Calculated properties

compound & space group & case & functional & remark & result \\
\hline
InGaSb2 & C2 & point defect Se_Sb (site 1 of 6), 8.33% Se substitution & PBEsol & - & lattice parameter a 14.13 angstrom; b-axis length 6.311 angstrom; unit-cell edge length c 8.906 angstrom; average nearest-neighbor distance at the 4-coordinate dopant site 2.693 angstrom; change in average atomic volume -0.123 % \\
VNbO4 & I4_1md & (110) slab, slab thickness = 7.0 Å & r2SCAN+rVV10 & - & net magnetic moment μ 0.33 Bohr magnetons per atom \\
Si7Ge & Cm & - & PBE & - & Γ-point frequency of the computational cell's topmost phonon branch 489.9 cm⁻¹; ΔH_mix from the P63/mmc end members Ge and Si 9.599 meV/atom \\
GeSiO4 & I41md & (110) surface, 8.6 Å film & LDA & doubtful: it includes the strain energy of another functional's geometry & surface energy per unit area 1.45 J m-2 \\
Co3Ag3Cu3In2Pd & P3m1 & - & PBE & - & density of states within about 0.4 eV of the Fermi energy 0.658 states/eV per atom; near-EF spin polarization -47.90 %; maximum local spin moment 1.678 μB \\
InI & Cmcm & (001) slab, slab thickness = 9.3 Å & LDA & - & ionization energy 5.54 eV \\
EuSrAsI & R3m & - & PBEsol & - & maximum local spin moment 6.600 μB \\
Hf2Ta3C5 & C2/m & point defect P_C (next to 6 Hf), sublattice concentration 1/15 & PW91 & - & density of states within about 0.4 eV of the Fermi energy 0.264 states/eV per atom \\